Calculated properties

[LAK on r2SCAN geometries] low-density non-crystalline InGaZnO4 (mass density 5.24 g/cm³), Zn atom (bonded to 4 O; 2.42 Å from the defect) at interstitial H (charge -1; as a hydroxyl; nearest metals Zn at 2.4 Å, Zn at 2.4 Å, Ga at 2.7 Å, In at 3.0 Å and Zn at 3.4 Å) (remark: such values missed their lab check; a learned potential made the glass; metals trap two of the electrons, and in HSE06 such forms are almost never as stable as charge +1; includes a lasting rearrangement of the glass): ⁶⁷Zn NQCC (C_Q) = -18.9 MHz